Simulation summary

| compound | symmetry | functional | result |
|---|---|---|---|
| intermetallic Ta2Ir | I4/mmm, #139 | hybrid DFT (HSE06) | near-Fermi-level density of states (DOS, window half-width ≈ 0.2 eV) 0.762 states/eV per atom; mean Fermi velocity ⟨vF⟩ 4.543 10⁵ m/s |
| In3N2P | Cmc21, #36 | hybrid DFT (HSE06) | ΔEf 0.0 eV per atom |